Computed values

With r2SCAN with HSE06 band edges, we obtain for the point defect Ta_Hf in HfZrO4 (HZO) [Cmmm, no. 65] (remark: the carriers may be the host's own; a charge may not be stable; a further charge may be stable; this method missed its lab check) a lowest stable net charge of -3 e.
With HSE06 hybrid DFT, we obtain for Cu on Ta's site in Ta3N5 [Cmcm] (on the 8f site with 6 N neighbours at a mean 2.09 Å) (remark: a charge may not be stable; this method missed its lab check) a lowest stable net charge of -4 e.
With r2SCAN+rVV10 with HSE06 band edges, we obtain for the point defect Sb_Se in monoclinic arsenic(III) selenide (occupying 4e with 2 As neighbours at an average 2.45 Å) (remark: a further charge may be stable; this method missed its lab check) a lowest stable net charge of -1 e.
Calculations on interstitial Ru in HfSiO4 [I41/amd] with HSE06 hybrid DFT (remark: a lower state may be missing; the carriers may be the host's own; a charge may not be stable; this method missed its lab check) yield a lowest stable net charge of -4 e.
Calculations on the point defect Mn_i in beta-silicon nitride [P63/m, no. 176] with r2SCAN with HSE06 band edges (remark: a lower state may be missing; a charge may not be stable; the carriers may be the host's own) yield a lowest stable net charge of -4 e.
Calculations on the point defect Ir_Sn in cassiterite (stannic oxide) with DD-RSH-CAM yield a lowest stable net charge of -1 e.
Calculations on the point defect Co_Ba in tetragonal perovskite barium titanium oxide with DD-RSH-CAM (remark: the perfect host is probably unstable at 0 K; a further charge may be stable; this method missed its lab check) yield a lowest stable net charge of -1 e.
With r2SCAN with HSE06 band edges, we obtain for interstitial Mo in FeSi-type RuSi [P213] (remark: a lower state may be missing; a further charge may be stable; this method missed its lab check) a lowest stable net charge of 0.00 e.
With r2SCAN+rVV10 with HSE06 band edges, we obtain for the point defect Y_Mo in 3R-molybdenum(IV) sulfide [R3m, no. 160] (remark: a charge may not be stable; this method missed its lab check) a lowest stable net charge of -3 e.
Calculations on the point defect Ni_Y in YAl3N4 [Cm, no. 8] (atomically ordered alloy) with r2SCAN with HSE06 band edges (remark: this method missed its lab check) yield a lowest stable net charge of -1 e.
Calculations on the point defect Cu_Si in alpha-quartz silicon dioxide [P3221, no. 154] with DD-RSH-CAM (remark: this method missed its lab check) yield a lowest stable net charge of -2 e.
Calculations on Sb on Cd's site in wurtzite CdSe [P63mc] with DD-RSH-CAM (remark: a further charge may be stable) yield a lowest stable net charge of 0.00 e.
With r2SCAN with HSE06 band edges, we obtain for the point defect Mn_Zr in polar orthorhombic zirconium oxide (remark: a further charge may be stable; this method missed its lab check) a lowest stable net charge of -2 e.
With DD-RSH-CAM, we obtain for the point defect B_i in AlSb (aluminum antimonide) [F-43m, no. 216] (remark: a lower state may be missing; a further charge may be stable; this method missed its lab check) a lowest stable net charge of -1 e.
With r2SCAN with HSE06 band edges, we obtain for Zr on C's site in 4H-SiC [P63mc] (on the 2a site with 4 Si neighbours at a mean 1.89 Å) a lowest stable net charge of -1 e.
With HSE06 hybrid DFT, we obtain for vanadium replacing calcium in CaF2 (calcium fluoride) [Fm-3m, no. 225] (remark: this method missed its lab check) a lowest stable net charge of -1 e.
With DD-RSH-CAM, we obtain for interstitial P in C [Fd-3m] (remark: a lower state may be missing; a further charge may be stable; this method missed its lab check) a lowest stable net charge of -1 e.
Calculations on the point defect Pt_Al in wurtzite aluminum nitride [P63mc, no. 186] with r2SCAN with HSE06 band edges yield a lowest stable net charge of -3 e.
Calculations on the point defect Ta_i in wurtzite indium(III) nitride with HSE06 hybrid DFT (remark: a lower state may be missing; a further charge may be stable; this method missed its lab check) yield a lowest stable net charge of 0.00 e.
Calculations on the point defect Al_i in rhombohedral indium monoselenide with r2SCAN+rVV10 with HSE06 band edges (remark: a lower state may be missing; a further charge may be stable) yield a lowest stable net charge of 0.00 e.
With r2SCAN with HSE06 band edges, we obtain for interstitial P in InAl7N8 [Cm] (an ordered alloy) (remark: a lower state may be missing) a lowest stable net charge of -1 e.
With DD-RSH-CAM, we obtain for Y on Sb's site in orthorhombic Sb2Se3 [Pnma] (on the 4c site with 6 Se neighbours at a mean 2.95 Å) (remark: a charge may not be stable; the carriers may be the host's own) a lowest stable net charge of -2 e.
Calculations on the point defect W_In in zinc blende indium(III) phosphide with r2SCAN+rVV10 with HSE06 band edges yield a lowest stable net charge of 0.00 e.
Calculations on the point defect P_Al in ScAl7N8 [Cm, no. 8] (atomically ordered alloy, substitution at the 2a Wyckoff site, 4 neighbouring N atoms, average site–N distance 1.91 Å) with HSE06 hybrid DFT (remark: a charge may not be stable) yield a lowest stable net charge of -4 e.